Calculated properties

Formula, Symmetry, System, Method, Remark, Result, expt.
α-LiAlO₂, -, uniaxial strain ∥ [1-100]: +0.8%, PBE, -, calculated Eg^dir 6.175 eV, -
Bi₂Te₃, R-3m, (0001) in-plane biaxial strain of -0.75%, PBEsol, doubtful: the gap is so narrow that the bands may be inverted, electron effective mass 0.08 m₀, "unstrained Bi2Te3 (tetradymite, R-3m): electron mass = 0.58 m_e (density-of-states)"
Ti₂RuAlO₆, C2/m, P = 12 GPa, PBEsol, -, unit-cell edge length a 5.771 angstrom; unit-cell parameter b 4.885 angstrom; cell parameter along the c axis 7.273 angstrom; mass density 5.193 g/cm^3; mean nearest-neighbor separation 1.854 angstrom; average first-shell bond length around the Ti site 1.941 angstrom, -
VAl2O4F, P32, -, PBE+U, -, unit-cell edge length a 7.207 angstrom; cell parameter along the c axis 6.417 angstrom, -
HfN, P-6m2, -, PBEsol, -, DOS within ~0.2 eV of EF 0.789 states/eV per atom; mean Fermi speed 3.367 10⁵ m/s, -
Al4P3N, P-43m, -, GFN1-xTB (tight binding), -, lowest Γ-point phonon frequency excluding acoustic modes (imaginary reported as negative) 122.1 cm-1, -
YScAl₂O₆, P-3m1, "+2.4% equibiaxial strain in (10-10), other strain components zero", HSE06, -, calculated band gap 5.34 eV, -
Ta₄NbCr₃C₄, Pm, at the lattice parameters of Ta₄NbMo₃C₄, PBEsol, -, calculated band gap 0.00 eV, -
Na₂Li₂OSe, R3m, -, SevenNet-0 (machine-learned potential), -, formation energy from the elements -1.15 eV/atom, -
Ru₄Sn₃Si, R3, -, PET-MAD-S 1.6 (machine-learned potential), without LO-TO splitting, highest optical phonon frequency at Γ 349 cm-1, -
B11 TiCu, -, -, PET-OMat-S (machine-learned potential), without LO-TO splitting, highest optical phonon frequency at Γ 310 cm-1, -
MnFeCo₃Ni₃, P4mm, uniaxial strain ∥ [001]: +3%, PBEsol, -, unit-cell edge length a 3.447 angstrom; cell parameter along the c axis 7.164 angstrom; mass density 9.047 g/cm^3; mean nearest-neighbor separation 2.437 angstrom; shortest Mn nearest-neighbour distance 2.437 angstrom; maximum distance from Mn to its first-shell neighbors 2.501 angstrom, -
MoAg, Cmmm, +1% uniaxial strain along [001], PBEsol, -, "DOS within ~0.2 eV of EF 0.681 states/eV per atom; mean Fermi speed 5.609 10⁵ m/s; strain energy 0.553 meV atom⁻¹; uniaxial stress (+ tensile, − compressive) 1.381 GPa", -
AuAlTe2, P3m1, -3.6% biaxial strain in the (0001) plane, MACE-MPA-0 (machine-learned potential), -, atomic volume 30.4 Å³/atom, -
HfNb₅N₆, R32, -, r2SCAN, -, mass density 9.329 g/cm^3; mean nearest-neighbor separation 2.208 angstrom; unit-cell edge length a 5.185 angstrom; cell parameter along the c axis 16.68 angstrom; mean distance d_avg of the 6 nearest atoms from the Hf site 2.234 angstrom, -
Fe₃Ni₂, C2/m, (100) in-plane biaxial strain of +1.2%, PBEsol, -, unit-cell edge length a 11.39 angstrom; unit-cell parameter b 4.021 angstrom; cell parameter along the c axis 2.452 angstrom; mass density 8.623 g/cm^3, -